subsurface interstitial O beneath the ferromagnetic Ni(111) surface, least tightly bound of 2 adsorbed O per cell (4.2 per nm²), incorporated at its most favorable site up to 2.15 Å into the slab, with the others kept on the surface by BEEF-vdW on rescaled rev-vdW-DF2 geometries (remark: the same calculation in rev-vdW-DF2 missed its lab check on pure metals) → ΔE vs. O(ads) 2.41 eV
subsurface O interstitial at the Ru(10-15) stepped surface, weakest-bound O at 4.9 atoms/nm² (5/cell), most stable site at 2.15–4.3 Å depth, others still adsorbed by BEEF-vdW on rescaled rev-vdW-DF2 geometries (remark: the same calculation in rev-vdW-DF2 missed its lab check on pure metals) → ΔE vs. O(ads) 3.70 eV
subsurface O_i at the Ni-terminated δ-Ni<sub>2</sub>Si(100) surface, cell convention b < a < c, O, 1.9 nm⁻², most stable site with depth d ≤ 2.15 Å by RPBE on rescaled rev-vdW-DF2 geometries (remark: the same calculation in rev-vdW-DF2 missed its lab check on pure metals; a whole plane shifted sideways, so it may depend on the slab's size) → ΔE vs. O(ads) 2.51 eV
interstitial O atom beneath the PtSi(011) surface with Si termination, axes b < a < c, O adlayer of 5.1 atoms/nm² (4 per cell), minimum-energy site ≤ 2.37 Å deep for the most weakly bound atom, with the rest left on the surface by rev-vdW-DF2 (remark: this method missed its lab check on pure metals; the layer reconstructs the surface, and other reconstructions may be lower; a whole plane shifted sideways, so it may depend on the slab's size; metastable, as a structure with a displaced host atom lies over 1 eV lower) → ΔE vs. O(ads) 2.82 eV
subsurface O interstitial in Si/Ti-terminated C54-TiSi<sub>2</sub>(131), axes a < b < c, the most weakly bound atom of an adsorbed layer of 9.5 O atoms/nm² (7 per cell), with the others left on the surface, most stable site up to 2.15 Å deep by r²SCAN+rVV10 on rescaled rev-vdW-DF2 geometries (remark: the same calculation in rev-vdW-DF2 missed its lab check on pure metals) → ΔE vs. O(ads) 0.21 eV
interstitial O atom beneath the IrSi(011) surface with Si termination, axes b < a < c, O adlayer of 10.2 atoms/nm² (8 per cell), minimum-energy site ≤ 2.15 Å deep for the most weakly bound atom, with the rest left on the surface by rev-vdW-DF2 (remark: this method missed its lab check on pure metals; the layer reconstructs the surface, and other reconstructions may be lower; a whole plane shifted sideways, so it may depend on the slab's size) → ΔE vs. O(ads) 1.22 eV